According to RPA@r²SCAN, CuNiO2 (I4122, #98) has a formation energy referenced to the P42/mmc phases of CuO and NiO of 9.065 meV atom⁻¹.